Computed values

Formula & Symmetry & Case & Functional & Remark & Vertical emission energy for recombination of a valence band hole with the defect in charge state -1 [eV] \\
\hline
monoclinic HfO$_{2}$ & P2$_{1}$/c & C interstitial defect (C$_{i}$), spin state with total moment 0 μB for defect charge 0 and 1 μB for defect charge -1, metastable form of the defect at charge -1 & r2SCAN & a lower electronic state was found; one charge is never the lowest (negative U); the host also self-traps holes; such energies were too low in their lab check & 1.77 \\